Na2HgSnS4 (I-4) by r²SCAN+rVV10 => bulk modulus 27 GPa
RaPd6Ga4 (P-6m2, No. 187) by r2SCAN meta-GGA => bulk modulus 116 GPa
Cu2HgSiTe3S (Cm, No. 8) by r2SCAN meta-GGA => bulk modulus 55 GPa
Na2Sn(OH)6 (sodium stannate trihydrate) (P-3, No. 147) by r²SCAN+rVV10 => bulk modulus 37 GPa
Sr6Zn2O (P21/c) by r²SCAN+rVV10 => bulk modulus 23 GPa
monoclinic gadolinium tungstate by r2SCAN meta-GGA => bulk modulus 76 GPa
CaLaGaMoO6 (Pc) by r²SCAN+U => bulk modulus 184 GPa
Au10In3 (P63/m) by r2SCAN meta-GGA => bulk modulus 132 GPa
Y2Co3Si (R-3m) by DFT (PBEsol) => bulk modulus 143 GPa
MnOCl (manganese(III) oxychloride) (P2_1/m, No. 11) by r²SCAN+rVV10 => bulk modulus 40 GPa
Rb2SiAs2 (Ibam, No. 72) by r²SCAN+rVV10 => bulk modulus 24 GPa
Cd4OF6 (P42/nmc) by r2SCAN meta-GGA => bulk modulus 106 GPa
SrNiSn4 (Cmcm) by r2SCAN meta-GGA => bulk modulus 57 GPa
RbSmO2 (R-3m, No. 166) by r2SCAN meta-GGA => bulk modulus 82 GPa
PaZr2 (Cmcm, No. 63) by r²SCAN+rVV10 => bulk modulus 93 GPa
Re2Al (I4/mmm, No. 139) by r²SCAN+rVV10 => bulk modulus 281 GPa
Li5Sn2 (R-3m, No. 166) by r2SCAN meta-GGA => bulk modulus 32 GPa
Sc4HgS2 (Cmcm, No. 63) by r²SCAN+rVV10 => bulk modulus 94 GPa
Er4AlS2 (Cmcm, No. 63) by r2SCAN meta-GGA => bulk modulus 82 GPa
Ni15Ti4O24 (P-3m1, No. 164) by r²SCAN+U => bulk modulus 194 GPa
ReGa2 (P6_222, No. 180), no spin by r2SCAN meta-GGA => bulk modulus 197 GPa
TmAuAl2 (Cmcm, No. 63) by r2SCAN meta-GGA => bulk modulus 109 GPa
ordered LiTa0.25Nb0.75O3 (R3, No. 146) by r²SCAN+rVV10 => bulk modulus 126 GPa
Y2Ti2Co15 (R-3m, No. 166) by r2SCAN meta-GGA => bulk modulus 155 GPa